Simulation summary

Q: What does MS-B86bl give for Ge4SeTe3 in Pmc2_1?
A: The theoretical max. energy gap near EF is 0.469 eV and the theoretical energy gap between occupied and unoccupied states is 0.469 eV.